We ran DFT-r2SCAN on an O atom (bonded to 4 In; 2.86 Å from the defect) at an O vacancy holding two H (charge 0; as two H on metals; the missing O was bonded to 3 In and 1 Zn; nearest metals Zn at 1.9 Å, In at 2.1 Å, In at 2.2 Å, In at 2.8 Å and In at 3.0 Å) in amorphous In-Zn-O with In:Zn = 1:1 (remark: such values missed their lab check; a learned potential made the glass) and found that its ¹⁷O quadrupole coupling constant (C_Q) is -1.39 MHz and its EFG asymmetry parameter η is 0.78.
We ran DFT-r2SCAN on Mo at the Σ5 (001) twist grain boundary in fcc Ir (substituting for Ir, 1.35 solute atoms per nm²) and found that its nearest-neighbour Mo–Ir spacing (minimum) is 2.62 Å, its QTAIM (Bader) atomic charge of the Mo solute is 1.24 e and its grain boundary expansion relative to the clean boundary, measured along the boundary normal is 0.00 Å.
When interstitial H near the monoclinic ZrO$_{2}$(001)/amorphous SiO$_{2}$ interface (d = 0.4 Å from interface 1 into a-SiO$_{2}$, bonding: 1 O (q = +1), 2 Zr (q = -1)) is calculated with DFT-r2SCAN (remark: one site in one model; its depth differs with its charge; the same calculation in HSE06 missed its lab check), the trap level E$_{t}$(+1/-1) above E$_{V}$ of monoclinic ZrO$_{2}$ is 3.47 eV.
When the reaction Ti-O + H2 → Ti-H + H-O of one molecule with one Ti-O bond in SrTiO$_{3}$ (amorphous) (one site chosen for a low-lying TS, bond length 1.98 Å, attacked Ti neighbors: 5 O, leaving O neighbors: 3 Ti + 1 Sr, angles to the bond: 96°, 107°, 156°) is calculated with PBE0-D3(BJ) on r2SCAN+rVV10 geometries (remark: a learned potential made the glass; reducing the cations instead may be far more favourable; the attacked bond doesn't fully break), the computed transition-state band gap at Γ is 5.62 eV and the computed Γ-point band gap of the product supercell is 5.44 eV.
We ran r2SCAN ΔSCF on a Ga atom (neighbours O at 1.80, 1.82, 1.82 and 1.92 Å; nearest metal In at 2.95 Å) in amorphous multicomponent oxide with In, Ga and Zn cations in a mole ratio of 3:1:1 (melt-quench model no. 7, without defects) (remark: not checked against measurements; a learned potential made the glass) and found that its gallium 2p core-level binding energy minus its mean value in the film without defects is 0.20 eV.
When an O atom (bonded to H and S) of intact adsorbed MeSO3H on bare W(110) (coverage 0.88 per nm²) is calculated with RPBE ΔSCF on r2SCAN+rVV10 geometries (remark: its lab check passed, but had no case like this; at best metastable, as a reacted form is lower), the E$_{B}$(O 1s) (E$_{F}$ = 0, calibrated to one experimental line) is 533.13 eV.
When gaseous CH2FI (name: fluoroiodomethane) is calculated with G0W0@ωB97X-D3(BJ)//ωB97X-D3(BJ) (remark: not checked against measurements), the ionisation energy of occupied level 7, counted from the highest, degenerate levels grouped is 21.0 eV, the ionisation energy of occupied level 8, counted from the highest, degenerate levels grouped is 24.1 eV and the ionisation energy of occupied level 9, counted from the highest, degenerate levels grouped is 38.2 eV.
When a Ga dangling bond (backed by three As) near the interface of Al2O3 on In0.5Ga0.5As(110) (1.2 Å into the In0.5Ga0.5As from interface 1, the upper (110) face of In0.5Ga0.5As against Al2O3, total charge +1, reaction: Ga-H + H in a bond of the channel → bare Ga + H2) is calculated with DFT-r2SCAN (remark: one path at one site in one model; the bonds that change differ from those named; not checked against measurements), the E$_{TS}$ relative to isolated DB⁰ + H$_{2}$(g) + h⁺ at the In$_{0.5}$Ga$_{0.5}$As VBM is 0.63 eV and the relative energy of the final state (zero = isolated neutral dangling bond + H$_{2}$ gas + hole at E$_{V}$ of In$_{0.5}$Ga$_{0.5}$As) is -0.60 eV.
When the ligand transfer F* + GaCl3 → Cl* + GaFCl2, which hands Cl to a top Al atom (originally bonded to 3 O and 3 F) on fluorinated α-Al$_{2}$O$_{3}$(0001) with 15.3 F/nm² (1.37 nm² surface cell) is calculated with transition-state theory on RPBE//r2SCAN+rVV10 (remark: r2SCAN+rVV10 missed its lab check on barriers; a surface atom is also pulled from its site), the log10 of the gas-surface reaction rate per open site in s⁻¹ at 1 Torr and 150 °C, gas phase as the initial state is -27.6, the log10 of the gas-surface reaction rate per open site in s⁻¹ at 1 Torr and 250 °C, gas phase as the initial state is -22.0 and the log10 of the gas-surface reaction rate per open site in s⁻¹ at 1 Torr and 350 °C, gas phase as the initial state is -18.2.
When Ga-on-Al substitutional defect near the amorphous Al$_{2}$O$_{3}$/amorphous In$_{3}$GaZn$_{2}$O$_{8}$ heterointerface (at a depth of 0.6 Å in amorphous Al$_{2}$O$_{3}$ from interface 2, 5-fold coordinated by O) is calculated with DFT-r2SCAN (remark: one site in one model; shallow levels aren't counted), the charge state stable throughout the band gap of amorphous In$_{3}$GaZn$_{2}$O$_{8}$ is 0.00 e.
We ran G0W0@ωB97X-D3(BJ)//ωB97X-D3(BJ) on gaseous ZnEt2(thf) (name: diethyl(tetrahydrofuran)zinc) (remark: not checked against measurements) and found that its ionisation energy of occupied level 20, counted from the highest, degenerate levels grouped is 19.2 eV, its ionisation energy of occupied level 21, counted from the highest, degenerate levels grouped is 19.4 eV, its ionisation energy of occupied level 22, counted from the highest, degenerate levels grouped is 20.1 eV, its ionisation energy of occupied level 23, counted from the highest, degenerate levels grouped is 20.4 eV, its ionisation energy of occupied level 24, counted from the highest, degenerate levels grouped is 23.2 eV and its ionisation energy of occupied level 25, counted from the highest, degenerate levels grouped is 24.2 eV.
We ran HISS on a gold substitutional on magnesium (AuMg) in MgO (total magnetic moment 0 μB for q = +3 and 1 μB for q = +2) (remark: this method missed its lab check) and found that its (3+/2+) thermodynamic transition level above the valence band edge is 1.23 eV and its (3+/2+) thermodynamic transition level below the conduction band edge is 6.58 eV.
When the etch step (*O)3SiF + H2O(g) → (*O)2SiF(OH) + *OH (H2O breaking the Si-O back bond) on a-SiO$_{2}$ with 4.1 F atoms/nm² (central Si with r(Si–F) = 1.56 Å and r(Si–O) = 1.61, 1.62, 1.64 Å before reaction, scissile bond 1.62 Å, A$_{cell}$ = 1.45 nm²) is calculated with rev-vdW-DF2//r2SCAN+rVV10 (remark: r2SCAN+rVV10 missed its lab check on barriers; one patch of a glass that a learned potential made; one site of one small amorphous model; the surface is metastable, as it has a lower form), the E$_{act}$ (adsorbed reactants → TS) is 1.10 eV, the relative TS energy (separated reactants = 0) is 0.86 eV, the reverse barrier height is 1.81 eV and the overall barrier height (largest energy of any state relative to any preceding state) is 1.10 eV.
We ran DFT-r2SCAN on germanium interstitial in amorphous La$_{2}$O$_{3}$ (defect charge +3, energetically preferred site of each cell, arithmetic mean over cells) (remark: this method missed its lab check; a learned potential made the glass; an electronic state is unsure) and found that its nearest-neighbor distance of Ge is 1.77 Å.
When gaseous GaMe (name: methylgallium) is calculated with binary-encounter-Bethe (BEB) theory on G0W0 levels//ωB97X-D3(BJ) (remark: not checked against measurements), the 50 eV total electron ionisation (EI) cross-section is 6.99 Å², the 70 eV total electron ionisation (EI) cross-section is 7.16 Å², the 100 eV total electron ionisation (EI) cross-section is 6.84 Å², the 200 eV total electron ionisation (EI) cross-section is 5.44 Å², the 500 eV total electron ionisation (EI) cross-section is 3.35 Å² and the 1000 eV total electron ionisation (EI) cross-section is 2.12 Å².
When the reaction CO2* → CO* + O* on Ru(10-15) precovered with 8.9 CO per nm² (1.35 nm² cell) is calculated with rev-vdW-DF2 (remark: this method missed its lab check on clean surfaces' barriers; the layer rearranges into a higher form than its reference, and a lower one may exist; the search may have missed a lower arrangement of the layer), the E$_{TS}$ − E$_{IS}$, with the adsorbed reactant as initial state is 0.71 eV, the E$_{a}$,rev (from separately adsorbed products) is 1.15 eV and the ΔE$_{TS}$ relative to the clean surface (gas-phase reference for both) is 0.94 eV.
When the chlorine-on-oxygen substitutional defect in InGaZnO$_{4}$ (amorphous, low density, 5.24 g/cm³) (O site, originally CN = 3 with r(O–Ga) = 1.84, 1.84 Å and r(O–Zn) = 2.04 Å) is calculated with DFT-HSE06 (remark: a learned potential made the glass; not checked against measurements; one site in one model), the Fermi level, counted upwards from the conduction band minimum, at which the ion takes two electrons and parts into a neutral O vacancy and a distant ion (charge +1) is 0.12 eV.
When cubic rocksalt (B1) ZnO doped with indium on 8.33% of the cation sites, charge-balanced by vacancies on 4.17% of the cation sites (0 GPa, Zn$_{42}$In$_{4}$O$_{48}$ quasirandom supercell, single configuration) is calculated with r2SCAN+rVV10, the Q$_{Bader}$(In), mean is 1.93 e, the Q$_{Bader}$(Zn), mean is 1.33 e and the Q$_{Bader}$(O), mean is -1.33 e.
We ran DFT-r2SCAN on an O atom (neighbours In at 2.04 Å (which has 6 O), In at 2.07 Å (5 O), In at 2.12 Å (6 O); 2.58 Å from the defect) at an O vacancy (charge 0; the missing O was bonded to 3 In and 1 Ga; nearest metals Ga at 1.6 Å, In at 2.0 Å, In at 2.6 Å, In at 2.6 Å and In at 3.6 Å) in amorphous multicomponent oxide with In, Ga and Zn cations in a mole ratio of 3:2:1 (remark: such values missed their lab check; a learned potential made the glass) and found that its ¹⁷O quadrupole coupling constant (C_Q) is 5.04 MHz and its EFG asymmetry parameter η is 0.12.
We ran HISS on Cl on O's site in amorphous In-Zn oxide (In:Zn = 1:2) (at an O site originally bonded to Zn at 1.95 Å, Zn at 2.03 Å, In at 2.12 Å, In at 2.51 Å) (remark: a learned potential made the glass; not checked against measurements; one site in one model) and found that its Fermi level, counted upwards from the conduction band minimum, at which the ion takes two electrons and parts into a neutral O vacancy and a distant ion (charge +1) is 0.52 eV.
When O vacancy in the vicinity of the a-HfO$_{2}$/a-La$_{2}$O$_{3}$ interface (1.5 Å from interface 2 in a-La$_{2}$O$_{3}$, coordinated by 1 Hf and 2 La) is calculated with DFT-HSE06 (remark: one site in one model; the glass itself may hold the carrier; a lower structure may be missing; this method missed its lab check), the Fermi level above the amorphous La$_{2}$O$_{3}$ VBM at which charge states +2 and +1 have equal formation energy is 3.78 eV, the trap level (+2/+1) below E$_{C}$ of a-La$_{2}$O$_{3}$ is 0.95 eV, the Fermi level above the amorphous HfO$_{2}$ VBM at which charge states +2 and +1 have equal formation energy is 4.51 eV and the trap level (+2/+1) below E$_{C}$ of a-HfO$_{2}$ is 1.04 eV.
We ran HISS on an yttrium substitutional on germanium (YGe) in α-quartz GeO$_{2}$ (space group P3$_{1}$21) (total magnetic moment 1 μB for q = 0 and 0 μB for q = -1) (remark: the same atoms are lower as another defect; such values missed their lab check) and found that its structural relaxation energy of the q = 0 state from the atomic positions of the q = -1 state is 1.51 eV and its structural relaxation energy of the q = -1 state from the atomic positions of the q = 0 state is 2.15 eV.
We ran DFT-PBEsol on the band of the antisymmetric Mo-O stretch of O bonded to In and Mo (one mode per cell) at the reacting site after the step MoO2Cl2 → MoO2Cl* + Cl* on bare InP(110) (cell area 1.5 nm²) (remark: the product may have lower forms) and found that its average length of the bonds undergoing the stretching vibration is 1.724 Å.
When Te-substituted AlSb (F-43m, 3.12% Te occupancy on the Sb site, 5.4×10²⁰ cm⁻³) (periodic doping, neutral charge state, lattice vectors held at pristine r2SCAN+rVV10 values, SOC off) is calculated with DFT-r2SCAN (remark: the same calculation in HSE06 missed its lab check), the computed band-gap change ΔE$_{g}$ for jellium electron doping of the pure host to the same carrier concentration is -0.008 eV.